DFT results

When triclinic Sb<sub>2</sub>C<sub>6</sub>AsF<sub>9</sub> [P1] is calculated with r2SCAN+rVV10, the density is 3.76 g/cm³, the energy above the convex hull of competing phases is 25 meV per atom and the cohesive energy E<sub>c</sub> is 5.09 eV/atom.

Experiment gives CdMoTeO6 (P-421m) a density of 5.59 g/cm³ (tetragonal, directly measured density). We ran r2SCAN+rVV10 on tetragonal CdMoTeO<sub>6</sub> [P-42<sub>1</sub>m] and found that its density is 5.76 g/cm³ and its cohesive energy E<sub>c</sub> is 4.67 eV/atom.

When tetragonal Mn<sub>4</sub>NiRh<sub>2</sub>Pd [P4/mmm] is calculated with r2SCAN, the average volume per atom is 13.9 A^3/atom.

We ran PBE on tetragonal V<sub>2</sub>NiP [I-42m] and found that its average volume per atom is 12.2 A^3/atom.

We ran r2SCAN+rVV10 on monoclinic RbCo<sub>2</sub>TaS<sub>4</sub> [Cm] and found that its density is 3.93 g/cm³, its energy above the convex hull of competing phases is 100 meV per atom and its cohesive energy E<sub>c</sub> is 4.82 eV/atom.

We ran PBE on LiBa [Cmcm] and found that its density is 2.67 g/cm³, its cohesive energy E<sub>c</sub> is 1.71 eV/atom and its N(E<sub>F</sub>) is 1.10 per eV per atom.

When Ta2TcN2 [I4/mmm] is calculated with r2SCAN, the formation energy from the elements is -1.09 eV/atom.

We ran r2SCAN+rVV10 on orthorhombic Cs<sub>2</sub>CuNbSe<sub>4</sub> [Fddd] and found that its density is 4.65 g/cm³ and its cohesive energy E<sub>c</sub> is 4.07 eV/atom.